formula & symmetry & case & functional & remark & result \\
\hline
(0001)-oriented β-Si3N4 with surface concentrations of 6.0 × 10¹⁴ NH2/cm² and 6.0 × 10¹⁴ NH/cm² & - & surface N atom (bonded to 2 H and Si, and to Zn of the adsorbate; level with the adsorbate-free surface's top heavy atom) beside intact adsorbed ZnEt2, adsorbate coverage of 0.67 per nm² & r2SCAN on r2SCAN+rVV10 geometries & - & ground-state partial charge on N from Bader analysis -1.59 e; Bader charge on core-ionised N, counting the hole's positive charge -1.43 e \\
alpha-Al2O3 & R-3c & N on O's site & HSE06 & the host's gap may be too narrow; not checked against measurements & acceptor ionization energy (0/1-) 2.93 eV; acceptor level (0/1-) below Ec 5.18 eV \\
Y,Ta-codoped polar orthorhombic Hf0.5Zr0.5O2 (Pca2₁) with 6.25% Y and 6.25% Ta on the cation sites & - & (001) film, equibiaxial strain 0%, one SQS realization, cell contents Hf14Zr14Y2Ta2O64 & HSE06 on r2SCAN+rVV10 geometries & not checked against measurements & calculated band-gap energy (counting any defect levels) 5.33 eV \\
quartz (silica) & P3221, trigonal & carbon–phosphorus defect pair (C(O)–P(Si)), charge +1, C1 symmetry, atom: the defect's C, with 1 P and 1 Si as neighbours & r2SCAN & - & ∠P–C–Si 146 degrees \\
zinc-blende GeSi & - & gadolinium incorporated on the germanium sublattice, μi = μi(pure element) for every species & rev-vdW-DF2 with HSE06 band edges & not converged with the cell's size; the guest's 4f shell is frozen; not checked against measurements & formation energy with the Fermi level at midgap 1.85 eV; energetically most favorable charge state, Fermi level halfway between VBM and CBM -1 e \\
BN (boron nitride) & F-43m, cubic & interstitial hydrogen, BTE-RTA, T = 300 K, q = -1, n_def = 1e20 cm⁻³, carrier-phonon scattering not included & HSE06 (partly with r2SCAN force constants) + T-matrix and Boltzmann transport & the same calculation in r2SCAN missed its lab check on dopants that give free carriers; the defect's scattering is probably a little low & frequency at which the cumulative κL reaches 50% of its total 6.5 THz; MFP below which phonons contribute 50% of the lattice thermal conductivity 600 nm \\
wurtzite aluminum nitride & - & nitrogen-on-aluminum antisite defect, M_tot = 0 μ_B at q = 0, M_tot = 1 μ_B at q = -1, metastable state at q = -1 & HSE06 & - & acceptor ionization energy (0/1-) 3.03 eV; acceptor level (0/1-) below Ec 2.57 eV \\
an isolated pair of neutral Tc and Ag atoms & - & lowest electronic state found, relative to the separate atoms & scalar-relativistic r2SCAN & not checked against measurements; r2SCAN's free Tc atom has a configuration that isn't the lowest in CCSD(T) & energy relative to the separated atoms at R = 1.8 Å 5.672 eV; energy relative to the separated atoms at R = 2 Å 1.336 eV; energy relative to the separated atoms at R = 2.2 Å -0.555 eV; energy relative to the separated atoms at R = 2.4 Å -1.252 eV \\
Ga in place of Al at the 180° domain wall on (11-20) in wurtzite AlN & - & the armchair inversion boundary, charge 0, one defect per 107 Å² of wall & PBEsol on r2SCAN+rVV10 geometries & not checked against measurements & binding energy of the defect to the domain wall, positive for attraction 0.001 eV; defect energy offset between the two domains, magnitude 0.000 eV \\
amorphous mixed oxide of indium, gallium and zinc in the atomic proportions 2:3:1 & - & O atom (bonded to 1 In and 2 Ga at 1.90 to 2.10 Å), defect-free, melt-quenched sample 2 & HSE06 on r2SCAN geometries & such values missed their lab check; a learned potential made the glass & ¹⁷O C_Q 4.03 MHz \\
amorphous InGaO_x (In/Ga = 1/1) & - & Ga atom (with a share of the trapped electrons; neighbours O at 1.86, 1.88 and 1.97 Å; nearest metal Ga at 2.58 Å; 1.53 Å from the defect) at an O vacancy (charge 0; the missing O was bonded to 1 In and 2 Ga; nearest metals Ga at 1.5 Å, Ga at 1.6 Å, In at 2.3 Å, In at 3.5 Å and Ga at 3.6 Å) & LAK on r2SCAN geometries & such values missed their lab check; a learned potential made the glass; includes a lasting rearrangement of the glass & NQCC C_Q for Ga-71 24.6 MHz; quadrupolar asymmetry 0.46 \\
single Sb adatom on suspended graphene containing a divacancy with its 4 edge atoms alternately replaced by N and O & - & adsorption site, 70-atom periodic sheet & r2SCAN+rVV10 & - & E_vac − EF on the atom's side 4.08 eV \\
hydrogenated amorphous SiCN with 39 atomic percent hydrogen (simulated as Si36N22C28H54) & - & reaction Si-N + HBr → Si-Br + H-N of one molecule with one Si-N bond, one typical site, r(Si–N) = 1.77 Å, CN of attacked Si = 3 N + 1 C, CN of leaving N = 3 Si, θ(Si–N–Si) = 118°, 122° from the reacting bond & rev-vdW-DF2 on r2SCAN+rVV10 geometries & not checked against measurements; the glass is a bond-switching model; the molecule is no longer intact at the start & relative energy ΔE of the reactant complex (free gas + empty glass = 0) -0.71 eV \\
amorphous InGaZnO4 generated with a cooling rate of 3 K/ps & - & In atom (bonded to 5 O; 3.42 Å from the defect) at an O vacancy (charge +2; the missing O was bonded to 1 In, 1 Ga and 1 Zn; nearest metals Zn at 2.2 Å, Ga at 2.5 Å, In at 2.7 Å, Ga at 3.2 Å and In at 3.4 Å) & r2SCAN & such values missed their lab check, which had only other elements; a learned potential made the glass & ¹¹⁵In C_Q -126 MHz; quadrupolar asymmetry 0.43 \\
hydrogenated amorphous silicon nitride (SiN:H) with 20% H (modelled as Si44N62H26) & - & one NO molecule, at one cell's lowest site, centred 1.69 Å from the nearest atom of the undisturbed glass, closest contact N to N 2.11 Å, at rest & r2SCAN+rVV10 & the glass is a bond-switching model; the search can miss sites where the gas takes an electron or reacts & overall charge on the molecule by Bader partitioning -0.28 e; molecular spin population as a fraction of that of the isolated molecule 0.99; molecular bond distance d_mol 1.196 Å; maximum displacement d_max of any glass atom 0.61 Å; host strain energy 0.23 eV \\
hydrogen-doped SnO2 (P42/mnm) with [H_O] = 8.6×10²⁰ cm⁻³ (1.56% of that sublattice) & - & periodically repeated neutral dopants, lattice constants fixed at the undoped r2SCAN values, no SOC & r2SCAN & the same calculation in HSE06 missed its lab check; the Fermi level is uncertain & Fermi energy referenced to the VBM 2.909 eV; energy upshift ΔE of the fundamental absorption edge 1.286 eV \\